1. equimolar H/NC/SiH<sub>3</sub> monolayer on the carbon face of cubic SiC(111) under a strain of +2.6%: our DFT code (r²SCAN) vacuum level relative to the conduction band minimum 5.77 eV
2. Si:Ga ([Ga] = 1×10¹³ cm⁻³, strain ε = +0.6%): effective-mass theory with HSE06 parameters and dopant level BE 42.0 meV
3. Al<sub>13</sub>Hf<sub>2</sub>Mg<sub>2</sub>Sc<sub>3</sub> (No. 123): r²SCAN density 4.24 g/cm³, energy above the convex hull of competing phases 32 meV atom⁻¹, cohesion energy 4.16 eV per atom, N(E<sub>F</sub>) 0.30 per eV per atom
4. Ca impurity in Al<sub>18</sub>Ga<sub>18</sub>N<sub>36</sub>: HSE06 momentum matrix elements and transition energies radiative capture coefficient for electrons 0.307 10⁻¹³ cm³/s
5. PtKH (No. 139), (110)-oriented surface: r²SCAN+rVV10 (remark: perhaps lowered by a distortion) surface formation energy 0.32 J/m^2
6. YSF (P63mc): an optimally tuned hybrid with spin-orbit coupling computed E<sub>gap</sub> 4.35 eV
7. NiZrS2 (P3m1): HSE computed E<sub>gap</sub> 0.65 eV
8. W<sub>2</sub>Se<sub>2</sub>IBr (No. 115): HSE06+D3 computed E<sub>gap</sub> 1.86 eV
9. PbSe2 (I4/mcm): r²SCAN+rVV10 V/N 26.8 Å^3/atom
10. CuMg<sub>2</sub>As<sub>2</sub> (No. 156): r²SCAN magnetic moment per atom 0.00 μB per atom
11. Al<sub>3</sub>CoO<sub>6</sub> (No. 146), (01-12)-oriented surface, non-spin-polarized: r²SCAN surface formation energy 1.92 J/m^2
12. SiC containing 1×10¹⁶ phosphorus atoms/cm³ at a strain of +0.6%: VASP (PBEsol) (remark: the next with an even envelope) energy separation to the next level 32.2 meV
13. WS<sub>2</sub> with Nb impurities at 10^20.5 cm⁻³, grown at 1100 °C under conditions corresponding to 1 on a scale from anion-poor (0) to anion-rich (1): VASP (PBEsol) (remark: an upper limit) common logarithm of the compensating charge per cubic centimetre 12
14. GeSe (No. 166): r²SCAN+rVV10 magnetic moment per atom 0.00 μB per atom
15. NiLaGe<sub>2</sub> (No. 63), (010)-oriented surface: PET-MAD E<sub>TS</sub> for H<sub>2</sub> dissociation (relaxed and evaluated with an ML potential) 0.31 eV, H<sub>2</sub> dissociation final-state energy E<sub>FS</sub> (adjacent fragments, ML potential energies and geometries) -0.49 eV
16. Ni<sub>2</sub>Y<sub>5</sub>Si<sub>7</sub> (No. 38): r²SCAN V/N 19.5 Å^3/atom